Calculated properties

hydroxylated m-HfO₂(001) at a bridging OH coverage of 7.6 nm⁻², N atom (in C4H13HfN2O; bonded to 2 C and Hf; one of 2 alike) of the adsorbed product of the step O-Hf(NMe2)3* + H2O → O-Hf(NMe2)2(OH)* + HNMe2 (earlier: Hf(NMe2)4 binds at O-H and loses NMe2 as HNMe2), 0.95 nm⁻² coverage by HSE06 ΔSCF on r2SCAN+rVV10 geometries (remark: not checked against measurements; the product may have lower forms) → N 1s core-level shift with respect to N bound to 2 C and Hf in gas-phase Hf(NMe2)4 -0.50 eV
α-cristobalite SiO2(101) with 4.9 single silanols per nm², N atom (in C4H12N2P; bonded to 2 C and P; one of 2 alike) of the adsorbed product of the step O-H* + P(NMe2)3 → O-P(NMe2)2* + HNMe2, coverage 0.61 per nm² by r2SCAN ΔSCF on r2SCAN+rVV10 geometries (remark: not checked against measurements; the product may have lower forms) → core-level N 1s binding-energy shift (relative to N bonded to 2 C and P in gaseous P(NMe2)3) 0.76 eV, initial-state part of the N 1s shift (relative to N bonded to 2 C and P in gaseous P(NMe2)3) 1.34 eV, final-state (screening) part of the N 1s shift (relative to N bonded to 2 C and P in gaseous P(NMe2)3) -0.58 eV
alpha-Al2O3 in R-3c, N on O's site next to Y on Al's site, charge +1, atom: N with 1 O at 1.57 Å, 3 Al at 1.89 to 1.94 Å and 1 Y at 2.19 Å, part of the defect by HSE06 ΔSCF on r2SCAN geometries (remark: such values missed their lab check) → N 1s core-level binding energy shift relative to substitutional N on the O site in charge state -1 4.86 eV
2×1-reconstructed Ge(100) slab with both atoms of every dimer singly H-terminated, N atom (in C8H24N4Ta; bonded to 2 C and Ta; N-C 1.45 Å, N-Ta 1.97 Å; one of 3 alike) of the adsorbed product of the step Ge-H* + Ta(NMe2)5 → Ge-Ta(NMe2)4* + HNMe2, 0.78 nm⁻² coverage by PBEsol ΔSCF on r2SCAN+rVV10 geometries (remark: not checked against measurements; the product may have lower forms) → shift of the N 1s binding energy relative to N bonded to 2 C and Ta in gaseous Ta(NMe2)5, mean over 5 alike atoms 0.36 eV